{"formula": "La3AuAl3Si2 (10-10)", "sg": "P-62m, hexagonal", "case": "6.2 Å thin film", "xc": "hybrid DFT (HSE06)", "computed energy gap [eV]": 0.00}
{"formula": "RhCo3 (0001)", "sg": "P6_3/mmc, hexagonal", "case": "4.1 Å thin film", "xc": "DFT-PBEsol", "remark": "doubtful", "spin polarization near EF [%]": -45.18}
{"formula": "TaNbCN", "sg": "P3m1", "case": "(11-20) surface, 6.0 Å film", "xc": "DFT-PBEsol", "surface energy [J/m2]": 3.07}
{"formula": "antiperovskite Mn4N", "case": "Ag_Mn (12-fold site), 1 out of 32", "xc": "optPBE-vdW", "density of electronic states g(E) within roughly 0.4 eV on either side of the Fermi level [states/eV per atom]": 1.215, "spin polarization near EF [%]": 11.62, "M_tot per cell [Bohr magnetons]": 90.1, "largest local magnetic moment (spin contribution) [Bohr magnetons]": 3.628}
{"formula": "AuSb2S2", "sg": "P2_1/m, monoclinic", "xc": "rVV10", "ΔEf [eV atom⁻¹]": -0.23}
{"formula": "CoPtGe4", "sg": "R-3m", "case": "(11-20) surface, 4.1 Å film", "xc": "DFT (r2SCAN)", "density of electronic states g(E) within roughly 0.2 eV on either side of the Fermi level [states/eV per atom]": 0.500}
{"formula": "PdNi6", "sg": "R-3m, rhombohedral", "xc": "DFT-PBEsol", "a-axis lattice constant [Å]": 2.520, "unit-cell edge length c [Å]": 42.47}
{"formula": "ScAg8Zn2", "case": "(110)-oriented film, ~8 Å thick, indexed on the ordered crystal's axes, outermost Ag replaced by Cu", "xc": "DFT-PBEsol", "density of electronic states g(E) within roughly 0.2 eV on either side of the Fermi level [states/eV per atom]": 0.454}
{"formula": "Ti2HgCl4", "sg": "P-1, triclinic", "case": "S_Cl (site 2 of 2), 1 out of 16", "xc": "SevenNet-0 (machine-learned potential)", "remark": "doubtful: it includes the strain energy of another functional's geometry", "substitution energy [eV]": 0.25}
{"formula": "ZrGe", "sg": "Pnma", "case": "(110) surface, 3.4 Å film", "xc": "hybrid DFT (HSE06)", "remark": "doubtful: it includes the strain energy of another functional's geometry", "surface energy [J/m2]": 1.64}
{"formula": "CsAgTeS3 (001)", "sg": "P2_1/c, monoclinic", "case": "4.1 Å thin film", "xc": "DFT-PBEsol", "avg. NN distance rNN [Å]": 2.485, "film thickness measured between the outermost atomic centers [Å]": 5.451, "min. internuclear distance [Å]": 2.130}
{"formula": "CdHgZnS3", "sg": "C2", "xc": "DFT (r2SCAN)", "mean bond length at the Cd site for 4-fold coordination [Å]": 2.656}
{"formula": "In3Ga3PAs5", "sg": "Cm, monoclinic", "xc": "DFT (LDA)", "computed occupied-unoccupied gap [eV]": 0.149}
{"formula": "ScHf3N2", "sg": "P-3m1, trigonal", "case": "N_i (q = 0), 36 atoms per supercell", "xc": "DFT (r2SCAN)", "max. displacement of host atoms [Å]": 0.124}
{"formula": "Nb3CN2", "sg": "R32, rhombohedral", "xc": "hybrid DFT (HSE06)", "density of electronic states g(E) within roughly 0.4 eV on either side of the Fermi level [states/eV per atom]": 0.295}
{"formula": "Sr2CaRuO6", "sg": "P2_1/c, monoclinic", "case": "Ir_Ru, 1 out of 4", "xc": "hybrid DFT (HSE06)", "remark": "doubtful: it includes the strain energy of another functional's geometry", "substitution energy [eV]": 0.29}
{"formula": "ScNi5", "sg": "P6/mmm, hexagonal", "xc": "SCAN", "net magnetic moment μ [μ_B/atom]": 0.32}
{"formula": "CsNbP2O8", "sg": "C2/m", "case": "Br substituting for O (site 3 of 3), 1 in 24", "xc": "r2SCAN+rVV10", "M_tot per cell [Bohr magnetons]": 1, "largest local magnetic moment (spin contribution) [Bohr magnetons]": 0.502}
{"formula": "V2Co2Au", "sg": "P4/mbm, tetragonal", "xc": "hybrid DFT (HSE06)", "computed energy gap [eV]": 0.00}
{"formula": "W4AlSe8", "sg": "F-43m, cubic", "case": "Cl_Se (4-fold site), 1 out of 16", "xc": "mBEEF", "remark": "doubtful: it includes the strain energy of another functional's geometry", "substitution energy [eV]": -0.10}
{"formula": "In2Ga2BAs5", "sg": "R3m, rhombohedral", "xc": "v2-sregTM", "density of electronic states g(E) within roughly 0.2 eV on either side of the Fermi level [states/eV per atom]": 0.033}
{"formula": "ZrNb4Mn5", "sg": "P4/mmm", "xc": "MS-PBEl", "computed energy gap [eV]": 0.00}
{"formula": "CaCdPb (10-10)", "sg": "P-62m, hexagonal", "case": "20.0 Å thin film", "xc": "DFT-PBEsol", "surface energy [J/m2]": 0.81}
{"formula": "LaPt4CuGa2", "sg": "R-3m, rhombohedral", "xc": "DFT (r2SCAN)", "a-axis lattice constant [Å]": 4.253, "unit-cell edge length c [Å]": 26.72}
{"formula": "Na2ZrCl6", "sg": "R-3", "case": "sheet, 1 layer", "xc": "r2SCAN+D3(BJ)-ATM", "EA [eV]": 4.26}
{"formula": "HfZr3NbN5 (110)", "sg": "I4mm, tetragonal", "case": "4.5 Å thin film", "xc": "DFT-PBEsol", "surface energy [J/m2]": 1.60}
{"formula": "PtAl4Ge (101)", "sg": "P4/mmm, tetragonal", "case": "10.3 Å thin film", "xc": "DFT-PBEsol", "surface energy [J/m2]": 0.99}
{"formula": "YZn2Al2", "sg": "I4/mmm", "case": "neutral Ne interstitial, 25-atom cell", "xc": "BLYP", "density of electronic states g(E) within roughly 0.4 eV on either side of the Fermi level [states/eV per atom]": 0.282}
{"formula": "Mo2Ru3Ni (11-20)", "sg": "P-6m2, hexagonal", "case": "6.8 Å thin film", "xc": "DFT (LDA)", "density of electronic states g(E) within roughly 0.2 eV on either side of the Fermi level [states/eV per atom]": 1.127}
{"formula": "NiAg11Sn4", "sg": "Pmm2", "case": "Au substituting for Ag (site 1 of 7), 1 in 22", "xc": "r2SCAN+SOC", "density of electronic states g(E) within roughly 0.4 eV on either side of the Fermi level [states/eV per atom]": 0.320}
{"formula": "WSTe", "case": "Bi_Te in a sheet, 1 out of 12", "xc": "DFT (r2SCAN)", "M_tot per cell [Bohr magnetons]": 1, "largest local magnetic moment (spin contribution) [Bohr magnetons]": 0.178}
{"formula": "Ta5Pt (100)", "sg": "C2/m, monoclinic", "case": "9.6 Å thin film", "xc": "r2SCAN+SOC", "remark": "doubtful: the cells may differ in a second way, such as a distortion that only some of them made, so their differences needn't come from the stated change", "E_vac − EF [eV]": 4.04}